Simulation summary

crystal & space group & case & functional & result \\
\hline
reidite (ZrSiO₄) & - & - & DD-r2SCANH with spin-orbit coupling & DD-r2SCANH minimum direct gap minus fundamental gap 0.10 eV \\
LaThTc₄ (0001) & P3̄m1 & - & DFT (PBE) & γ_surf 1.10 J/m2 \\
Pt₂InSn & P6̄m2 & - & DFT (PBEsol) & crystallographic density Dx 12.96 g/cm³; density of states at the Fermi level 0.35 per eV per atom \\
SV⁰ in 3C-SiC with cap C and side Ge and back Sn at (−2, +2, +2)% strain & - & - & VASP (PBE) & axial zero-field splitting 1590 MHz; ZFS parameter E 126 MHz; Fermi contact hyperfine coupling a of ¹³C at C1 62.1 MHz; anisotropic hyperfine constant b of ¹³C at C1 15.0 MHz \\
ZrTeSe (100) & F4̄3m & - & r2SCAN+rVV10 & γ_surf 0.52 J/m2 \\
K₆CdO₄ & P6₃mc & - & DFT (r2SCAN) & crystallographic density Dx 3.18 g/cm³; decomposition energy (negative if stable) -28 meV atom⁻¹; cohesive energy 2.86 eV per atom \\
Na₂WS₄ & I4̄2m & - & r2SCAN+rVV10 & E_f -0.94 eV per atom \\
RbGeBr₃ & Cc & Hᵢ defect & r2SCAN+rVV10, against HSE06's band edges & donor energy level below the bottom of the conduction band 1.79 eV; interstitial hydrogen acceptor energy EA − EV 0.22 eV; distance of the deepest charge transition level from the closer band edge 0.22 eV \\
CaThSc₂Si₂ & P4/nmm & - & DFT (r2SCAN) & computed VBM–CBM gap 0.00 eV \\
CsTlGe₂Cl₆ & R3 & - & r2SCAN+rVV10 & volume per atom 30.1 Å3/atom \\
KHgSbS₃ & C2/c & - & hybrid DFT (HSE06) & computed VBM–CBM gap 2.56 eV \\
CaPd9As & P4mm & interstitial C & DFT (r2SCAN) & binding energy of a single interstitial C atom -0.24 eV; ΔV_rel(C_i) 8.1 Å3; net cell magnetic moment change ΔM for one added C atom 0.00 Bohr magnetons \\
Ag₃PO₄ & P4̄3n & - & DFT (r2SCAN) & net magnetic moment μ 0.00 Bohr magnetons per atom \\
BaZnBr₄ & I4₁/a & - & a fit to the RPA's screening (on r2SCAN's bands) & screening parameter μ 1.20 Å⁻¹ \\
LiAuO2 & C2/m & - & r2SCAN+rVV10 & volume per atom 11.0 Å3/atom \\
Na₃POS₃ & R3m & ion: Na, by: vacancy, directions: 3 & r2SCAN (on a learned potential's structures, which DFT didn't relax again where its forces were small, with any size correction from that potential's own relaxations) & migration barrier Em for 3D Na diffusion by the vacancy mechanism 0.13 eV \\